First-principles data

scandium monogermanide (Pnma, #62) | DFT-r2SCAN | K0: 98 GPa
Zr₂As₃Se (P4mm, #99) | r2SCAN+rVV10 | K0: 120 GPa
ThP2N4 (C2) | DFT-r2SCAN | K0: 117 GPa
Na₃SnSb₃ (Cm, #8) | r2SCAN+rVV10 | K0: 24 GPa
Sr5Sn2Bi (I4/mcm) | DFT-r2SCAN | K0: 30 GPa
Sc₅Pd₂Ga₅ (Immm, #71) | DFT-r2SCAN | K0: 97 GPa
NaSn₃As₃ (Pmc2₁, #26) | r2SCAN+rVV10 | K0: 28 GPa
CaCoOS (P6₃mc, #186) | r2SCAN+U | K0: 77 GPa
Ca₁₃Au₇ (R3̄, #148) | DFT-r2SCAN | K0: 23 GPa
Mg2GaPN4 (Pc) | DFT-r2SCAN | K0: 172 GPa
Lu₅S₂ (C2/c, #15) | DFT-r2SCAN | K0: 66 GPa
ScHf₅N₄ (C2/m, #12) | DFT-PBEsol | K0: 200 GPa
Ta₃Ge₂ (P4/mbm, #127) | DFT-r2SCAN | K0: 205 GPa
YV₃O₉ (C2/c, #15) | DFT-r2SCAN | K0: 28 GPa
LiNi₂Cu₃ (Pmma, #51) | r2SCAN+rVV10 | K0: 132 GPa
CuPtO₂ (Pmna, #53) | DFT-r2SCAN | K0: 183 GPa
V₃B₂ (P4/mbm, #127) | DFT (LDA) | K0: 289 GPa
La₃AgSiS₇ (P6₃, #173) | r2SCAN+rVV10 | K0: 69 GPa
Sr₃AlSb₃ (Cmce, #64) | DFT (LDA) | K0: 40 GPa; vs observed: bulk modulus = 34.2 GPa (speed of sound)
Sc₅Se₅S₂ (C2/m, #12) | DFT-r2SCAN | K0: 80 GPa
HoThCo₄ (Pmmm, #47) | DFT-r2SCAN | K0: 112 GPa
Cs3RbCu4(SO4)8 (P-1) | r2SCAN+U | K0: 36 GPa
Ra₅Si₂N₆ (P2₁2₁2₁, #19) | DFT-r2SCAN | K0: 61 GPa
Y₅Te₄Se (I4/m, #87) | r2SCAN+rVV10 | K0: 68 GPa